CsPu(SO4)2 (P-1, no. 2); r2SCAN shifted to the HSE06 gap; refractive index at 589 nm in a direction 11° from the a axis 1.58; n (λ = 589 nm, E at 28° to b) 1.59; RI at 589 nm (19° from the c axis) 1.60
Y3Mg2Pd3In (Amm2, no. 38); DFT (r2SCAN); L* value 78; CIELAB a* -1; CIELAB b* 6; C*_ab 6
NbCrRuZn (F-43m, no. 216); DFT (r2SCAN); solar absorptance α_s (opaque) 42 %; daylight transmittance of a 10 nm film 18 %; avg. Im ε_inter for λ from 800 to 2500 nm 28
CaMg3Ni8 (R3m, no. 160); DFT (r2SCAN); bare plasma frequency ω_pl 3.49 eV; rms Fermi velocity ⟨v_F²⟩^(1/2) 2.86 ×10⁵ m/s; ρλ 13.3 ×10⁻¹⁶ Ω m²; ħω_p,min 3.17 eV; largest principal plasma frequency 3.65 eV; figure of merit ρλ along the optimal transport axis 12.4 ×10⁻¹⁶ Ω m²
RaCuAmO2(BO3) (P4bm, no. 100); r2SCAN+U; formation energy from the elements -2.61 eV atom⁻¹
BaThTe4 (C2/m, no. 12); r2SCAN+rVV10; Ba 5d partial density of states at the Fermi level per eV per Ba atom 0.018; Th 6d partial density of states at the Fermi level per eV per Th atom 0.030; Th 5f partial density of states at the Fermi level per eV per Th atom 0.079; Te 5s partial density of states at the Fermi level per eV per Te atom 0.004; Te 5p partial density of states at the Fermi level per eV per Te atom 0.089
LaPtGa2Al (Imm2, no. 44); DFT (r2SCAN); per-atom electron population of the occupied Ga(4s) states 1.1; E_F-referenced center of mass of the occupied Ga 4s partial DOS -6.49 eV; per-atom electron population of the occupied Ga(4p) states 2.1; E_F-referenced center of mass of the occupied Ga 4p partial DOS -3.00 eV; per-atom electron population of the occupied Al(3p) states 2.0; E_F-referenced center of mass of the occupied Al 3p partial DOS -3.35 eV
BaLaInO4 (P21/c, no. 14); DFT (r2SCAN); ratio of bulk modulus to shear modulus 2.35; longitudinal wave velocity 5.09 km s⁻¹; shear-wave speed c_s 2.65 km s⁻¹; mean sound speed 2.97 km s⁻¹; Θ_D 349 K; glass limit of κ_lat 0.90 W m⁻¹ K⁻¹
Y2Rh3PdGa4 (P-4m2); DFT (r2SCAN); L* value 77; CIELAB a* 0.00; CIELAB b* -2; C*_ab 2
Ti2AsSe2 (R-3m); r2SCAN+rVV10; imaginary part of the interband dielectric function at 3 eV 15; imaginary part of the interband dielectric function at 5 eV 6.2
MgMoSn4 (I4/mcm); DFT (r2SCAN); density of electronic states at ε_F 0.74 per eV per atom
SrB2Se4 (Cc, no. 9); r2SCAN shifted to the HSE06 gap; refractive index at 589 nm in a direction 46° from the a axis 2.39; n_b(589 nm) 2.48; RI at 589 nm (26° from the c axis) 2.52
Ba2GaBi4 (I4/mmm); r2SCAN+rVV10; spectral width of the hyperbolic regime 0.00 eV; avg. Im ε_inter for λ from 800 to 2500 nm 26
HfTaNb2 (P4/mmm, no. 123); DFT (r2SCAN); average volume of hafnium atoms by Bader partitioning 17.9 Å³; average volume of tantalum atoms by Bader partitioning 19.0 Å³; average volume of niobium atoms by Bader partitioning 19.7 Å³
PuPd2GeSi (I4mm, no. 107); DFT (r2SCAN); average Pu Bader charge 1.50 e; average Pd Bader charge -0.67 e; average Ge Bader charge -0.36 e; average Si Bader charge 0.20 e
Ta4Rh3 (P6/mmm); DFT (r2SCAN); Ta 5d partial density of states at the Fermi level per eV per Ta atom 0.69; Rh 4d partial density of states at the Fermi level per eV per Rh atom 0.39
Ga2Si2O7 (P21/c, no. 14); DFT (r2SCAN); elastic modulus c46 4.7 GPa
Sr3Se2S (P-3m1, no. 164); r2SCAN+rVV10; ratio of bulk modulus to shear modulus 1.51; longitudinal wave velocity 4.65 km s⁻¹; shear-wave speed c_s 2.76 km s⁻¹; mean sound speed 3.05 km s⁻¹; Θ_D 295 K; glass limit of κ_lat 0.59 W m⁻¹ K⁻¹
Sc3NiGa3 (C2/m, no. 12); DFT (r2SCAN); real part ε_1 of the complex permittivity for 633 nm light -0.60; imaginary permittivity ε″ at 633 nm 15
Cs2RuO4 (Pnma); r2SCAN shifted to the HSE06 gap; refractive index n (λ → ∞) 1.85; optical dielectric constant 3.42; n at 589 nm 1.91; Δn (long-wavelength limit) 0.030; 589 nm birefringence 0.034; photon energy hν at the 1 per micron onset of direct absorption 2.72 eV
NaCuHg2F8 (Cmmm); DFT (r2SCAN); CBM effective mass 4.00 m_0
K2AlF5·H2O (Cmcm); DFT (r2SCAN); effective mass of electrons along the crystallographic c axis 0.54 m_0; effective mass of electrons along the crystallographic b axis 0.56 m_0; electron effective mass along the a axis 0.57 m_0
Ba2GeS3F2 (Pnma, no. 62); DFT (r2SCAN); average Ba Bader charge 1.62 e; average Ge Bader charge 1.43 e; average S Bader charge -0.99 e; average F Bader charge -0.85 e
Sc4CoPd3 (P4/mmm, no. 123); r2SCAN + spin-orbit coupling; m_L(Co) with spins along the c direction 0.045 Bohr magnetons; orbital contribution to the Co magnetic moment with spins oriented along the a axis 0.049 Bohr magnetons